First-principles data

Compound  Case  Method  Remark  Result
hydroxylated monoclinic ZrO₂(1̄11) with 4.5 bridging OH nm⁻²  reaction Ru(acac)2(CO)2 → Ru(acac)2(CO)* + CO (Ru(acac)2(CO)2 = bis(acetylacetonato)dicarbonylruthenium), 1.33 nm² cell, gas at 10 Pa  transition-state theory on optB88-vdW//r2SCAN+rVV10  r2SCAN+rVV10 missed its lab check on sticking probabilities; crowded by its periodic images; includes a rearrangement of the surface; the adsorbed molecule has a nearly broken bond; with estimated vibrations  decadic logarithm of the rate coefficient in s⁻¹ for reaction out of the adsorbed state at 250 °C -11.5
amorphous HfO₂ with 6.7 OH/nm²  reaction O-[C2H6ClSi]* + HfCl4 → O-HfCl3* + [C2H6ClSi]Cl at a full inhibitor layer of dichlorodimethylsilane (bound by SiMe2Cl2 + H* → SiC2H6Cl* + HCl; 3.3 per nm²), 1.19 nm² cell, gas at 10 Pa  transition-state theory on HSE06-D3(BJ)//r2SCAN+rVV10  not checked against measurements; from a constrained structure, not a true saddle; one patch of a glass that a learned potential made; with estimated vibrations  decadic logarithm of the rate coefficient in s⁻¹ for reaction out of the adsorbed state at 250 °C -11.0
AlN(0001), with NH2 on three in four of the top Al atoms and NH3 on the rest, carrying the product of Mo(MeCp)(CO)2(NO) → Mo(MeCp)(CO)(NO)* + CO  reaction Mo(MeCp)(CO)(NO)* + H2 → MoH(CO)(NO)* + MeCpH, 1.00 nm² cell, gas at 10 Pa  transition-state theory on HSE06-D3(BJ)//r2SCAN+rVV10  not checked against measurements; the adsorbed and transition states count from slightly different forms of the surface; the polar slab has an unscreened field; the reference surface relaxed to a lower form  decadic logarithm of the rate coefficient in s⁻¹ for reaction out of the adsorbed state at 250 °C -3.5
Si(100)-(2×1), with one H on each dimer atom  reaction MoO2Cl2 → MoOCl2* + O*, 1.18 nm² cell, gas at 10 Pa  transition-state theory on optB88-vdW//r2SCAN+rVV10  r2SCAN+rVV10 missed its lab check on sticking probabilities; a lower, reacted state exists; a spin crossing wasn't calculated; a structure isn't fully relaxed; the path was followed in a higher electronic state; with estimated vibrations  decadic logarithm of the rate coefficient in s⁻¹ for reaction out of the adsorbed state at 250 °C 1.7
a-Si₃N₄ with 4.3 NH₂/nm² and 4.3 NH/nm²  reaction N-H* + Ru(EtCp)2 → N-Ru(EtCp)* + EtCpH (Ru(EtCp)2 = bis(ethylcyclopentadienyl)ruthenium) at a full inhibitor layer of 1,2-ethanedithiol (bound by ethanedithiol + NH2* → C2H5S2* + NH3; 3.4 per nm²), less one molecule per cell,, 1.16 nm² cell, gas at 10 Pa  transition-state theory on ωB97M-V//r2SCAN+rVV10  not checked against measurements; a lower path may exist; an unconfirmed saddle; its edge-sharing tetrahedra may be unusually reactive; one patch of a glass that a learned potential made; the reference layer relaxed to a lower form; the slab has a lower form; with estimated vibrations  decadic logarithm of the rate coefficient in s⁻¹ for reaction out of the adsorbed state at 250 °C -17.0
amorphous SiO2 with 4.1 OH per nm²  reaction Mo(CO)6 → Mo(CO)5* + CO at a full inhibitor layer of octylphosphonic acid (bound by OctPO3H2 + OH* → PC8H18O3* + H2O; 4.1 per nm²), 1.45 nm² cell, gas at 10 Pa  transition-state theory on rev-vdW-DF2//r2SCAN+rVV10  not checked against measurements; from a constrained structure, not a true saddle; one patch of a glass that a learned potential made; the slab has a lower form; with estimated vibrations  decadic logarithm of the rate coefficient in s⁻¹ for reaction out of the adsorbed state at 250 °C -49.4
amorphous MoO₃ with an OH density of 4.1 nm⁻², as a model of native Mo oxide  reaction MoCp2H2 → MoH(C5H5)2* + H* (MoCp2H2 = bis(cyclopentadienyl)dihydridomolybdenum), 1.46 nm² cell, gas at 10 Pa  transition-state theory on HSE06-D3(BJ)//r2SCAN+rVV10  r2SCAN+rVV10 missed its lab check on sticking probabilities; one patch of a glass that a learned potential made; the path was followed in a higher electronic state  decadic logarithm of the rate coefficient in s⁻¹ for reaction out of the adsorbed state at 250 °C -1.8; base-10 logarithm of the reverse rate coefficient in s⁻¹ at 250 °C 11.5; log₁₀ of the forward reaction rate per surface site (s⁻¹) at 250 °C, back reaction ignored -1.8
pristine TiN(100)  reaction Mo(CO)6 → Mo(CO)5* + CO* at a full inhibitor layer of 1,2,4-triazole (bound by triazole → C2H2N3* + ½ H2; 5.6 per nm²), less one molecule per cell,, 1.78 nm² cell, gas at 10 Pa  transition-state theory on optB88-vdW//r2SCAN+rVV10  not checked against measurements; from a constrained structure, not a true saddle; its electronic state is in doubt; with estimated vibrations  decadic logarithm of the rate coefficient in s⁻¹ for reaction out of the adsorbed state at 250 °C -30.9